Simulation summary

| Crystal | Symmetry | Case | Method | Remark | Result | experiment |
|---|---|---|---|---|---|---|
| Hf2CrIn | P4/mmm | (110) surface, 11.5 Å film | r2SCAN | doubtful: the cells may be in different spin or electronic states, so their differences needn't come from the stated change | surface energy 1.58 J/m2 | - |
| HfZr3V3N7 | R3m | Sn substituting for V (site 1 of 3), 16.7% Sn | r2SCAN | doubtful: a label or description may not fit the structure that was computed | mean distance from the doped site to its 6 nearest neighbours 2.996 Å | - |
| TmAu2 | I4/mmm, No. 139 | (001)-oriented surface, 9.0 Å film | r2SCAN | - | surface energy 1.15 J/m2 | - |
| Mg2Si | Pnma, No. 62 | Ag atom occupying a Mg lattice site (12-fold site), 1 in 16 | MACE-MPA-0 (machine-learned potential) | - | substitution energy -0.05 eV | - |
| CaI2 | R-3m | sheet, 2 layers | HLE17 | - | calculated band gap 4.38 eV | bulk CaI2 (P-3m1): band gap = 6.0 eV |
| ZnIn2 | Fm-3m, No. 225 | Hg atom occupying an In lattice site, 1 in 16 | optPBE-vdW | doubtful | density of states within about 0.4 eV of the Fermi level 0.352 states/eV per atom | - |
| MoPd4 | I4/m, No. 87 | neutral vacant Pd site, 30-atom cell | r2SCAN | - | mean outward shift of the defect site's first shell of neighbours -0.049 Å; largest shift of a host atom 0.117 Å | - |
| AuAg8 | - | (110) film, about 12 Å thick ({100} on the underlying cubic axes), with Cu for the outermost Ag | PBEsol | - | work function 4.42 eV | - |